With r²SCAN, we obtain for B_Mg in MgO (magnesium oxide) (charge 0, C3v symmetry, local vibrational mode: the highest of 2) (remark: its lab check passed, but had no case like this) a harmonic wavenumber of 770 cm-1 and a harmonic wavenumber (¹⁰B in place of ¹¹B at the defect's B) of 796 cm-1. With r2SCAN+rVV10, we obtain for a gain peak (mostly the scissor of CH2 bonded to C and two Ru) in the infrared difference spectrum (after less before, reacting groups only, field normal to the surface, 20 cm-1 line width) of the step Et* → CH2=CH2* + H* (earlier: Et is adsorbed alone) on clean (0001) surface of ruthenium (slab model with a cell area of 1.0 nm²) (remark: such values missed their lab check in r2SCAN+rVV10; the product may have lower forms) a harmonic wavenumber of 1433 cm-1. Calculations on the band of the Si-O stretch of OH bonded to Si (mixed with the motion of the slab's own bonds; 2 modes per cell) at the reacting site before the step O-H* + HfCl4 → O-HfCl3* + HCl on α-cristobalite SiO2(101) with a trimethylsiloxy grafting density of 2.4 nm⁻² and 2.4 OH groups per nm² (slab model with a cell area of 1.6 nm²) with rev-vdW-DF2 (remark: such values missed their lab check in r2SCAN+rVV10; one of several forms of this termination) yield a harmonic wavenumber (intensity-weighted mean) of 929 cm-1. Calculations on the band of the symmetric P-H stretch of PH2 bonded to Si (one mode per cell) at the reacting site after the step PH3(g) → PH2* + H* (at the two atoms of one dimer (bare Si and bare Si)) on clean Si0.75Ge0.25(001)-2×1 (2.4 nm² cell) with rev-vdW-DF2 (remark: the product may have lower forms) yield a harmonic wavenumber of 2252 cm-1. Calculations on the band of the Si-N stretch of NH2 bonded to Ru and Si (one mode per cell) at the reacting site after the step Ru(chd)(CO)3 → Ru(chd)(CO)2* + CO (chd = 1,3-cyclohexadiene) on β-Si3N4(0001) with surface densities of 6.0 nm⁻² for NH2 and 6.0 nm⁻² for NH (slab model with a cell area of 1.5 nm²) with r2SCAN+rVV10 (remark: such values missed their lab check in r2SCAN+rVV10; the product may have lower forms) yield a harmonic wavenumber of 775 cm-1. Calculations on the band of the rock of GeH2 bonded to Ge (mixed with the wag of H bonded to Ge and Si; rock of GeH2 bonded to two Ge; one mode per cell) at the reacting site after the step Ge2H6(g) → Ge2H5* + H* (at the two atoms of one dimer (bare Ge and bare Ge)) on clean (2 × 1) Si(001) surface (slab model with a cell area of 2.4 nm²) with GGA-PBEsol (remark: the product may have lower forms) yield a harmonic wavenumber of 414 cm-1. Calculations on the band of the umbrella of CH3 bonded to three Mo (mixed with the antisymmetric deformation of CH3 bonded to three Mo; one mode per cell) at the reacting site after the step OMe* → O* + CH3* (earlier: OMe is adsorbed alone) on clean (110) surface of molybdenum (slab model with a cell area of 1.1 nm²) with r2SCAN+rVV10 (remark: such values missed their lab check in r2SCAN+rVV10; the product may have lower forms) yield a harmonic wavenumber of 1294 cm-1 and a harmonic wavenumber with D in place of H of 966 cm-1. With r²SCAN, we obtain for the (Li_Ga + B_Ga) complex in GaN (gallium nitride) (charge -2, C1 symmetry, local vibrational mode: the 4th highest of 8 found about its light atoms, mostly of atoms other than the defect's B, in a phonon gap) (remark: its lab check passed, but had no case like this; further local modes may be missing) a harmonic wavenumber of 498 cm-1 and a harmonic wavenumber (¹⁰B in place of ¹¹B at the defect's B) of 500 cm-1. With HSE06 at r2SCAN's lattice, we obtain for the (Y_Zr + N_O) complex in m-zirconium dioxide (charge +1, at a 3-fold site of O, C1 symmetry, local vibrational mode: the only one, mainly a stretch of O-N) (remark: its lab check passed, but had no case like this) a harmonic wavenumber of 1058 cm-1. Calculations on the (V_O + Al_Si) complex in zircon-type hafnium silicate (charge +1, Cs symmetry, local vibrational mode: the 2nd highest of 2, mostly of atoms other than the defect's Al, in a phonon gap) with RPBE at r2SCAN's lattice (remark: its lab check passed, but had no case like this) yield a harmonic wavenumber of 848 cm-1. Calculations on the band of the wag of CH2 bonded to C and O (mixed with the umbrella of CH3 bonded to C; 3 modes per cell) at the reacting site after the step O-H* + Si(OEt)4 → O-Si(OEt)3* + EtOH on a-InGaZnO4 with 6.9 surface OH sites per nm² (slab model with a cell area of 1.2 nm²) with r2SCAN+rVV10 (remark: such values missed their lab check in r2SCAN+rVV10; one small patch, and a learned potential made the glass; the product may have lower forms) yield a harmonic wavenumber (intensity-weighted mean) of 1401 cm-1 and a harmonic wavenumber with D in place of H of 1172 cm-1. Calculations on the band of the skeletal bend at Hf bonded to six O (mixed with the skeletal bend at Hf bonded to Cl and six O; antisymmetric Hf-O stretch of OH bonded to two Hf; one mode per cell) at the reacting site after the step O-H* + O-HfCl3* → (O)2HfCl2* + HCl (earlier: HfCl4 binds at O-H and loses Cl as HCl) on a-HfO2 with 6.7 surface OH sites per nm² (slab model with a cell area of 1.2 nm²) with r2SCAN+rVV10 (remark: such values missed their lab check in r2SCAN+rVV10; one small patch, and a learned potential made the glass; the product may have lower forms; less sure, as it couples to atoms that were held) yield a harmonic wavenumber of 396 cm-1 and a harmonic wavenumber with D in place of H of 386 cm-1. Calculations on the (H_i + H_i) complex in hexagonal germania (charge 0, C2 symmetry, local vibrational mode: the 5th highest of 5, a hindered rotation of H2, far from harmonic, in a phonon gap) with r²SCAN (remark: its lab check passed, but had no case like this) yield a harmonic wavenumber of 357 cm-1. With GGA-PBEsol, we obtain for the band of the Si-O stretch of OH bonded to Si (the higher in wavenumber of 2 such; 3 modes per cell) on amorphous Si2N2O with 1.7 NH2/nm², 3.4 OH/nm² and 3.4 NH/nm² (slab model with a cell area of 1.2 nm²) (remark: such values missed their lab check in r2SCAN+rVV10; one small patch, and a learned potential made the glass) a harmonic wavenumber (intensity-weighted mean) of 937 cm-1. With r²SCAN, we obtain for the (Li_i + Li_Zn) complex in ZnO (zinc oxide) (charge 0, Cs symmetry, local vibrational mode: the 8th highest of 8, in a phonon gap) (remark: its lab check passed, but had no case like this; the structure may be metastable in r2SCAN) a harmonic wavenumber of 279 cm-1 and a harmonic wavenumber (⁶Li in place of ⁷Li at both of the defect's Li) of 285 cm-1. With GGA-PBEsol, we obtain for the band of the scissor of SiH2 bonded to C and Si (one mode per cell) at the reacting site after the step SiH3CH3(g) → SiH2CH3* + H* (at the two atoms of one dimer (bare Si and bare Si)) on clean Si0.5Ge0.5(001)-2×1 (2.5 nm² cell) (remark: the product may have lower forms) a harmonic wavenumber of 885 cm-1. Calculations on the band of the O-H stretch of OH bonded to two La (one mode per cell) at the reacting site after the step O-H* + MoO2Cl2 → O-MoO2Cl* + HCl on hexagonal La2O3(0001) hydroxylated to 10.0 OH groups per nm² (slab model with a cell area of 1.2 nm²) with r2SCAN+rVV10 (remark: such values missed their lab check in r2SCAN+rVV10; one of several forms of this termination; the product may have lower forms) yield a harmonic wavenumber of 3809 cm-1, an anharmonic wavenumber (Morse estimate) of 3620 cm-1 and a harmonic wavenumber with D in place of H of 2773 cm-1. With r2SCAN+rVV10, we obtain for the band of the bend of OH bonded to two Al and Ru (mixed with the bend of OH bonded to two Al; the 3rd highest in wavenumber of 3 such; 2 modes per cell) at the reacting site after the step O-H* + RuCp2 → O-Ru(C5H5)* + CpH on OH-terminated α-Al2O3(0001) with 15.3 bridging OH nm⁻² (slab model with a cell area of 1.4 nm²) (remark: such values missed their lab check in r2SCAN+rVV10; the product may have lower forms) a harmonic wavenumber (intensity-weighted mean) of 885 cm-1. Calculations on the (Sb_Ge + P_Ge) complex in Ge (germanium) (at the measured lattice, charge 0, C3v symmetry, local vibrational mode: the only one, 2-fold degenerate) with GGA-PBEsol yield a harmonic wavenumber (64-site cell, one k-point) of 368 cm-1. With PBEsol at r2SCAN's lattice, we obtain for the (H_i + Y_Al) complex in AlN (aluminum nitride) (charge +1, Cs symmetry, local vibrational mode: the 2nd highest of 4, a bend or wag of H across its bond to N) a harmonic wavenumber of 983 cm-1. Calculations on B on Si's site next to P on Si's site in 4H-SiC (P63mc) (4H polytype, charge 0, Cs symmetry, local vibrational mode: the 2nd highest of 3 found about its light atoms, in a phonon gap) with r²SCAN (remark: its lab check passed, but had no case like this; the defect has a further local mode, which wasn't calculated) yield a harmonic wavenumber of 697 cm-1 and a harmonic wavenumber (¹⁰B in place of ¹¹B at the defect's B) of 704 cm-1. With PBEsol at r2SCAN's lattice, we obtain for interstitial N in C (Fd-3m) (charge -1, C2v symmetry, local vibrational mode: the highest of 2, mainly a stretch of C-N) a harmonic wavenumber of 1839 cm-1.